First-principles data

We ran GGA-PBEsol on Cl4 Cs2 In1 K1 (P2/m) and found that its bulk modulus is 18 GPa. When paramontroseite vanadium dioxide (+1% biaxial strain in the (001) plane) is calculated with HSE (remark: doubtful), the theoretical electronic band gap is 1.20 eV. In the lab, unstrained VO2 (monoclinic M) shows a band gap of 0.7 eV (approximate, insulating low-temperature phase). When Ge2 Si1 (I4_1/amd) (+2% biaxial strain in the (110) plane, other dimensions held) is calculated with TASK, the theoretical direct gap Eg,dir is 1.021 eV. When Ag1 I3 (R-3m) is calculated with PET-MAD-S 1.6 (machine-learned potential), the lowest zone-centre optic mode frequency (negative when imaginary) is 26.13 1/cm. When As2 Au1 In3 Te2 (P-4m2) is calculated with r²SCAN, the lowest zone-centre optic mode frequency (negative when imaginary) is 15.72 1/cm. We ran GGA-PBEsol on Cu1 Nb1 Ti1 W1 (Pmmm) and found that its bulk modulus is 194 GPa. When Cu3 In1 O6 Y2 (C2/m) (at 8 GPa) is calculated with r²SCAN, the lowest zone-centre optic mode frequency (negative when imaginary) is -55.23 1/cm, the mean high-frequency relative permittivity is 4.848 and the direction-averaged n(0) is 2.202. We ran r²SCAN on Ba3 S1 Se2 (P-3m1) (on the lattice of Pb3SSe2) and found that its mean NN distance is 3.042 Å and its mean distance between the barium site and the 6 closest atoms is 3.055 Å. We ran r²SCAN on ordered BaLuAgSe0.5S2.5 (Cm) and found that its mean distance between the lutetium site and the 6 closest atoms is 2.748 Å. When CdBeZn2O4 (I-42m) is calculated with GGA-PBEsol, the formation energy per atom is -1.65 eV atom⁻¹. We ran GGA-PBEsol on B2 Fe1 O6 Tl1 (R-3) (remark: not the ground state; without LO-TO splitting) and found that its maximum zone-center phonon frequency (no LO-TO splitting) is 1193 1/cm. When B2 Ca1 Ir2 (Fddd) (on the lattice of SrIr2B2) is calculated with HSE, the theoretical electronic band gap is 0.00 eV.